First-principles data

Compound & System & Functional & Result \\
\hline
Rb + Pd system (two neutral atoms in free space) & lowest state identified, spin-unrestricted SCF & scalar-relativistic r2SCAN & total spin squared ⟨S²⟩ at an interatomic distance of 0.7 Å 0.75; total spin squared ⟨S²⟩ at an interatomic distance of 0.8 Å 0.76; total spin squared ⟨S²⟩ at an interatomic distance of 0.9 Å 0.76; total spin squared ⟨S²⟩ at an interatomic distance of 1 Å 0.75; total spin squared ⟨S²⟩ at an interatomic distance of 1.1 Å 0.75; total spin squared ⟨S²⟩ at an interatomic distance of 1.2 Å 0.75 \\
Xe + Pt system (two neutral atoms in free space) & lowest state identified, spin-unrestricted SCF & scalar-relativistic r2SCAN & total spin squared ⟨S²⟩ at an interatomic distance of 0.4 Å 2.01; total spin squared ⟨S²⟩ at an interatomic distance of 0.45 Å 2.00; total spin squared ⟨S²⟩ at an interatomic distance of 0.5 Å 2.01; total spin squared ⟨S²⟩ at an interatomic distance of 0.6 Å 2.04; total spin squared ⟨S²⟩ at an interatomic distance of 0.7 Å 1.01; total spin squared ⟨S²⟩ at an interatomic distance of 0.8 Å 2.00 \\
Sc + Ta system (two neutral atoms in free space) & lowest state identified, spin-unrestricted SCF & scalar-relativistic r2SCAN & total spin squared ⟨S²⟩ at an interatomic distance of 0.3 Å 0.00; total spin squared ⟨S²⟩ at an interatomic distance of 0.35 Å 0.00; total spin squared ⟨S²⟩ at an interatomic distance of 0.4 Å 0.00; total spin squared ⟨S²⟩ at an interatomic distance of 0.45 Å 0.00; total spin squared ⟨S²⟩ at an interatomic distance of 0.5 Å 0.00; total spin squared ⟨S²⟩ at an interatomic distance of 0.6 Å 0.00 \\
Se + Lu system (two neutral atoms in free space) & lowest state identified, spin-unrestricted SCF & scalar-relativistic r2SCAN & total spin squared ⟨S²⟩ at an interatomic distance of 0.8 Å 0.75; total spin squared ⟨S²⟩ at an interatomic distance of 0.9 Å 3.76; total spin squared ⟨S²⟩ at an interatomic distance of 1 Å 3.76; total spin squared ⟨S²⟩ at an interatomic distance of 1.1 Å 3.76; total spin squared ⟨S²⟩ at an interatomic distance of 1.2 Å 0.89; total spin squared ⟨S²⟩ at an interatomic distance of 1.3 Å 1.18 \\